Calculated properties

gas-phase reaction W(OH)3Cl2 + H2O → W(OH)4Cl + HCl; ωB97M-V//ωB97X-D3(BJ) (remark: this method missed its lab check on transition metals' reaction enthalpies; strong spin-orbit coupling is left out); molar reaction enthalpy Δ_rH at T = 298 K 9.9 kJ mol⁻¹; Gibbs free energy change for the reaction at 100 °C and 1 bar 13.2 kJ mol⁻¹; Gibbs free energy change for the reaction at 200 °C and 1 bar 13.7 kJ mol⁻¹; Gibbs free energy change for the reaction at 300 °C and 1 bar 14.2 kJ mol⁻¹; Gibbs free energy change for the reaction at 400 °C and 1 bar 14.5 kJ mol⁻¹
WHF5 + AlH3 → WH2F4 + AlH2F (gas-phase ligand exchange); r2SCAN-D4//ωB97X-D3(BJ) (remark: not checked against measurements); molar reaction enthalpy Δ_rH at T = 298 K -85.1 kJ mol⁻¹
BHCl2 + AlH3 → BH2Cl + AlH2Cl (gas-phase ligand exchange); CCSD(T)//ωB97X-D3(BJ) (remark: not checked against measurements); molar reaction enthalpy Δ_rH at T = 298 K -76.4 kJ mol⁻¹
gas-phase reaction Al(CH3)2F + HF → Al(CH3)F2 + CH4; ωB97M-V//ωB97X-D3(BJ); molar reaction enthalpy Δ_rH at T = 298 K -184.5 kJ mol⁻¹; Gibbs free energy change for the reaction at 100 °C and 1 bar -178.0 kJ mol⁻¹; Gibbs free energy change for the reaction at 200 °C and 1 bar -176.3 kJ mol⁻¹; Gibbs free energy change for the reaction at 300 °C and 1 bar -174.4 kJ mol⁻¹; Gibbs free energy change for the reaction at 400 °C and 1 bar -172.3 kJ mol⁻¹